Computed values

Compound & Space group & Case & Method & Remark & Result \\
\hline
hydrogenated amorphous silicon nitride (SiN:H) with 20% H (modelled as Si44N62H26) & - & one CH4 molecule & transition-state theory on r2SCAN+rVV10 & not checked against measurements; the glass is a bond-switching model; uncertain by an order of magnitude or more; a real film may be far more permeable & log10 permeability in mol/(m s Pa) at 25 °C (dilute-gas limit, median of 5 cells) -82.2; log10 permeability in mol/(m s Pa) at 200 °C (dilute-gas limit, median of 5 cells) -57.7; log10 permeability in mol/(m s Pa) at 400 °C (dilute-gas limit, median of 5 cells) -45.3 \\
gas-phase reaction TaF₅ + CH₃OH → Ta(CH₃O)F₄ + HF & - & - & ωB97X-D3(BJ) & - & length of the newly formed H–F bond in the second product 0.93 Å; Mayer bond order (MBO) of the newly formed H–F bond in the second product 0.97 \\
splitting of a free ZnCl₂(CO) molecule into neutral ZnCl(CO) and Cl fragments & - & - & ωB97M-V//ωB97X-D3(BJ) & not checked against measurements; a ligand is only loosely held, with no true bond & energy required to break the bond at T = 0 K 4.49 eV \\
IrO₂ (iridium oxide) & P4₂/mnm, tetragonal & Al in solid solution, chemical potentials bounded by the elemental phases or spontaneous vacancy formation, competing compounds not considered & r2SCAN meta-GGA & not checked against measurements & activation energy for interstitial diffusion at equilibrium under Ir-rich conditions, referenced to the most stable site 4.73 eV; activation energy for interstitial diffusion at equilibrium under O-rich conditions, referenced to the most stable site 7.59 eV \\
rutile tin dioxide & - & (v(O) + v(Sn)) complex, charge -1, spin 1/2, about C1 symmetry, nucleus: Sn with 6 O at 2.02 to 2.08 Å, 3.93 Å from the atom with the most spin & DD-PBE0 on HSE06 geometries & the isotropic part lacks core polarization & ¹¹⁹Sn isotropic hyperfine parameter 19.6 MHz; A_dip(¹¹⁹Sn) (A∥ = A_iso + 2A_dip) -0.37 MHz \\
Pca2₁ Hf₀.₅Zr₀.₅O₂ with 6.25% Ti on the cation sites & - & Hf₁₅Zr₁₅Ti₂O₆₄ SQS (one configuration), (111) film strained biaxially by +2%, collective polarization reversal, anions crossing the cation planes, Pbcm-mediated & HSE06 on r2SCAN+rVV10 geometries & not checked against measurements & switching barrier Eb 191.8 meV per formula unit \\
zincblende GeSi & F4̄3m, cubic & Ag(Ge) & r2SCAN meta-GGA & - & number of unpaired electrons in the 0 charge state 1; number of unpaired electrons in the -1 charge state 0.0; number of unpaired electrons in the -2 charge state 1; Ag local moment for q = 0 (PAW sphere) 0.12 Bohr magnetons; Ag local moment for q = -2 (PAW sphere) 0.12 Bohr magnetons \\
Y-doped wurtzite Al₀.₆₇Sc₀.₃₃N with Y on 16.7% of cation sites & - & (0001) film, 0% epitaxial strain, one Al₂₄Sc₁₆Y₈N₄₈ SQS supercell & r2SCAN+rVV10 & - & average Bader charge of Al 2.48 e; average Bader charge of Sc 1.88 e; average Bader charge of Y 1.96 e; average Bader charge of N -2.20 e \\
amorphous In-Zn oxide (In:Zn = 1:3) & - & O atom (neighbours Zn at 1.92 Å (which has 4 O), Zn at 2.02 Å (4 O), Zn at 2.04 Å (4 O), In at 2.16 Å (5 O); 2.46 Å from the defect) at interstitial H (charge 0; as H on metal; nearest metals Zn at 1.8 Å, Zn at 1.8 Å, Zn at 2.4 Å, Zn at 3.0 Å and Zn at 3.1 Å) & HSE06 on r2SCAN geometries & a learned potential made the glass; the structure isn't a minimum in HSE06; this form is never the stable one in HSE06 & isotropic hyperfine interaction constant of the ¹⁷O nucleus -22.8 MHz; principal ¹⁷O HFCC (smallest in magnitude) -4.4 MHz; intermediate-magnitude principal value of the ¹⁷O hyperfine tensor -4.7 MHz; ¹⁷O HFC tensor principal value of greatest magnitude -59.3 MHz \\
amorphous In-Ga oxide (In:Ga = 1:2) & - & Ga atom (neighbours O at 1.81, 1.84, 1.88 and 1.89 Å; nearest metal In at 3.01 Å; 1.97 Å from the defect) at an O vacancy (charge +1; the missing O was bonded to 3 Ga; nearest metals Ga at 1.9 Å, Ga at 2.0 Å, Ga at 2.5 Å, In at 3.2 Å and Ga at 3.3 Å) & LAK on r2SCAN geometries & not checked against measurements; a learned potential made the glass; it may ionize in a larger cell; the isotropic part lacks core polarization; this form is never the stable one in HSE06 & isotropic hyperfine parameter for ⁶⁹Ga 102 MHz; smallest-magnitude principal value of the ⁶⁹Ga hyperfine tensor 96.0 MHz; principal value of A(⁶⁹Ga) with the second-largest magnitude 97.0 MHz; principal ⁶⁹Ga hyperfine coupling constant of largest magnitude 114 MHz \\
the aqueous reaction HF + SiF3(OB(OH)2) → SiF4 + B(OH)3 & - & undissociated molecules at 1 mol/L in pure water, no explicit solvent & LC-ωPBE-D3(BJ)/SMD//B3LYP-D4 & ωB97M-V favors borates' fluorination far too much, to judge by measurements; the continuum hydrates HF too weakly & ΔG_rxn at 25 °C -24.7 kJ mol⁻¹ \\
OH-terminated anatase TiO₂(001) with 4.7 terminal OH groups per nm² & - & reaction O-H* + SiMe3(NMe2) → O-SiMe3* + HNMe2 (first ligand exchange), 1.28 nm² supercell & r2SCAN+rVV10 & - & d_Si-O (new bond, final state) 1.69 Å \\
alpha-quartz silica & P3₂21, trigonal & C(O), total magnetic moment 0 μB for q = +2 and 1 μB for q = +1 & HISS & one charge is never the lowest (negative U); such barriers missed their lab check, and real ones can be far lower & ΔEb for hole capture, q = +1 (classical, from potential energy curves along the configuration coordinate) 0.24 eV; Marcus-theory energy barrier to hole capture, initial charge +1 0.22 eV \\
InGaZnO₄ (IGZO) & P2/m, monoclinic & (Si(Ga) + v(Zn)) complex, Ga and Zn ordered in rows, charge 0, spin 1/2, about C1 symmetry, nucleus: In with 6 O at 2.10 to 2.28 Å, 4.59 Å from the atom with the most spin & r2SCAN on HSE06 geometries & this charge is never the stable one & indium-115 quadrupole coupling constant eQV_zz/h 214 MHz; ∫(ρ↑ − ρ↓) dV over the atom's Voronoi cell 0.000 electrons \\
clean Pt(111) & - & MoCl5 adsorbed on a full inhibitor layer of bis(dimethylamino)dimethylsilane (bound by SiMe2(NMe2)2 → SiC6H17N2* + ½ H2; 1.2 per nm²), less one molecule per cell,, surface cell area 1.67 nm² & transition-state theory on rev-vdW-DF2//r2SCAN+rVV10 & not checked against measurements; its electronic state is in doubt; with estimated vibrations & Arrhenius activation energy of molecular desorption at 400 °C 2.85 eV; log10 of the rate constant for non-dissociative desorption in s⁻¹ at 250 °C -9.3; log10 of the rate constant for non-dissociative desorption in s⁻¹ at 400 °C -3.2; log10 of the rate constant for non-dissociative desorption in s⁻¹ at 550 °C 0.7 \\
vanadium aluminum carbide MAX phase & P6₃/mmc, hexagonal & monocrystalline, zero surface specularity, mean over crystallographic orientations & RPBE + a Boltzmann size-effect model & not checked against measurements; its bulk resistivity comes from a calculation that missed its lab check & 295 K resistivity of a square nanowire, 5 nm × 5 nm cross-section 63.1 uOhm cm; 295 K resistivity of a square nanowire, 10 nm × 10 nm cross-section 44.8 uOhm cm; 295 K resistivity of a square nanowire, 20 nm × 20 nm cross-section 35.6 uOhm cm; 295 K resistivity of a square nanowire, 50 nm × 50 nm cross-section 30.4 uOhm cm \\
amorphous InGaZnO_x (In/Ga/Zn molar ratio 3/1/1) & - & In atom (bonded to 6 O at 2.11 to 2.37 Å), defect-free, melt-quenched sample 3 & HSE06 on r2SCAN geometries & such values missed their lab check, which had only other elements; a learned potential made the glass & nuclear quadrupole interaction constant C_Q(¹¹⁵In) 222 MHz \\
gas-phase reaction GaF(OH)2 → Ga(OH)2 + F & - & - & a collision-limit estimate on ωB97M(2)//PBE0-D3(BJ) & not checked against measurements & upper-limit estimate of log10(k∞ / s⁻¹) at T = 200 °C -40.2; upper-limit estimate of log10(k∞ / s⁻¹) at T = 300 °C -30.2; upper-limit estimate of log10(k∞ / s⁻¹) at T = 400 °C -23.2 \\
dangling bond on an N atom bonded to three Ga, near SiO₂/polar-GaN interfaces & - & 1.0 Å into the GaN from interface 2, the N face, (000-1), of GaN against SiO2, total charge 0, reaction: N• + H2 → N-H + H & RPBE & one path at one site in one model; the reactants have a lower arrangement; the products have a lower arrangement; not checked against measurements & reaction energy -0.45 eV \\
delta-TaN & Fm-3m & - & r2SCAN meta-GGA & not checked against measurements; the lattice has imaginary phonons at 295 K in one or more functionals & resistivity–mean free path product, constant-λ approximation 4.63 ×10⁻¹⁶ Ω m² \\
otherwise H-covered 4H-SiC(0001) & - & reaction SiH2Cl2(g) → SiH2Cl* + Cl* (dissociative adsorption) at two neighbouring top atoms (bare Si and bare Si), 0.98 nm² cell & transition-state theory on RPBE//r2SCAN+rVV10 & r2SCAN+rVV10 missed its lab check on barriers; a spin crossing wasn't calculated; its electronic state is in doubt & decadic logarithm of the rate per available site in 1/s, from the gas phase over the barrier, at 1 Torr and 1100 °C 0.5; decadic logarithm of the rate per available site in 1/s, from the gas phase over the barrier, at 1 Torr and 1350 °C 0.9; decadic logarithm of the rate per available site in 1/s, from the gas phase over the barrier, at 1 Torr and 1600 °C 1.2 \\
alpha-alumina & - & (Ge(Al) + v(O)) complex, ground-state structure at each charge state q & HSE06 hybrid DFT & not checked against measurements & formation enthalpy change ΔHf of the defect (q = -1, EF = E_VBM) at -1.5% hydrostatic volumetric strain 220 meV; formation enthalpy change ΔHf of the defect (q = -1, EF = E_VBM) at +1.5% hydrostatic volumetric strain -226 meV; formation enthalpy change of the defect in charge state -1 with +2% equibiaxial strain in the (001) plane, Fermi energy at the valence-band edge -746 meV; strain-induced shift in formation energy for the lowest-energy defect orientation, uniaxial stress along [100], -1% strain, q = -1, EF = E_VBM 71 meV; strain-induced shift in formation energy for the lowest-energy defect orientation, uniaxial stress along [100], +1% strain, q = -1, EF = E_VBM -139 meV \\
adsorbed IrF₄ on Al/Ir-terminated IrAl(110) & - & - & rev-vdW-DF2 & this method missed its lab check on binding energies & harmonic Gibbs free energy of adsorption at 10 Pa and 200 °C -3.56 eV; harmonic Gibbs free energy of adsorption at 10 Pa and 300 °C -3.27 eV; harmonic Gibbs free energy of adsorption at 10 Pa and 400 °C -2.98 eV \\
CoSi2 & Fm-3m & interstitial Mg & PBEsol on r2SCAN geometries & not checked against measurements & heat of solution of Mg from bulk magnesium 1.39 eV \\
tetragonal (P42/nmc) Hf0.5Zr0.5O2 with Ti on 18.8% of the cation sites & - & stress-free, one quasi-random Hf13Zr13Ti6O64 cell & DFT-LDA & the same calculation in r2SCAN+rVV10 missed its lab check; the tetragonal cell is distorted, and is tetragonal only on average & total energy difference with respect to the polar Pca2_1 polymorph 18.4 meV per formula unit \\
monoclinic zirconia & P2₁/c, monoclinic & W(Zr), total magnetic moment 1 μB for q = +1 and 2 μB for q = 0 & r2SCAN meta-GGA & such energies were too low in their lab check & vertical PL energy, conduction band electron captured by the defect at q = +1 0.44 eV; vertical absorption energy for exciting an electron from the defect at charge 0 to the conduction band 2.14 eV \\
CH₃CH₂CH₂C* → CH₃CH₂CHC* + H* on Al/Ni-terminated NiAl(110) & - & - & r2SCAN+rVV10//rev-vdW-DF2 & not checked against measurements & surface reaction energy ΔE, each adsorbate in its own cell 0.01 eV \\
threefold-coordinated Ge atom with one dangling bond and three Ge neighbours, near the interface between SiO₂ and Ge(001) & - & 0.7 Å into the Ge from interface 1, total charge 0, reaction: Ge• + HF → Ge-F + H & HISS & one path at one site in one model; the released atom ends up bonded, not free; an end point may not be fully relaxed; not checked against measurements & forward activation energy 2.00 eV; energy of the transition state relative to the final state 1.36 eV; reaction energy 0.64 eV \\
wurtzite-structure AlN with 6.25% cation-site occupancy by zirconium and 2.08% charge-compensating metal-site vacancies & - & (0001) film, +2% epitaxial strain, one Al₄₄Zr₃N₄₈ SQS supercell & r2SCAN+rVV10 & - & average Bader charge of Al 2.50 e; average Bader charge of Zr 2.33 e; average Bader charge of N -2.43 e \\
elementary step Hf(CH₂)* + * → Hf* + CH₂* on HfN(100) (Hf/N termination) & - & - & rev-vdW-DF2 & this method puts whole depositions too far uphill; the program warned about an electronic state & surface reaction energy ΔE, each adsorbate in its own cell 1.53 eV \\
Hf₂Si (dihafnium silicide) & I4/mcm, tetragonal & - & PBEsol + Boltzmann transport & the same calculation in r2SCAN missed its lab check & phonon-limited electrical resistivity along a at 673 K 75.1 uOhm cm; c-axis phonon-limited resistivity at 673 K 28.2 uOhm cm; ρph,avg at 673 K (average over directions) 48.3 uOhm cm \\
amorphous Si₃N₄ substrate (NH₂ density 4.3/nm², NH density 4.3/nm²) after HBr-eliminating chemisorption of the MoO₂Br₂ precursor on N-H* to give N-MoO₂Br* & - & reaction MoO2Br* + H2 → MoHO2* + HBr, surface cell area 1.16 nm² & rev-vdW-DF2//r2SCAN+rVV10 & not checked against measurements; its edge-sharing tetrahedra may be unusually reactive; one patch of a glass that a learned potential made; the precursor's own reaction is doubtful; the slab has a lower form & transition-state energy relative to the adsorbed state 1.13 eV; ΔETS (vs. separated reactants) 1.03 eV; net reaction energy with reactants and products at infinite separation 1.37 eV \\